[HSE06 ΔSCF on r2SCAN+rVV10 geometries] α-cristobalite SiO2 (101) with silanol number α_OH = 4.9 nm⁻² (single silanols), C atom (in C10H31N5Ta; bonded to 3 H and N; one of 10 alike) of reacted Ta(NMe2)5 (turned into C10H31N5Ta (with H from the slab, on O)), adsorbed at an areal density of 0.61/nm² (remark: not checked against measurements; other products may be lower): core-level C 1s binding-energy shift (relative to C bonded to 3 H and N in gaseous Ta(NMe2)5) = -0.02 eV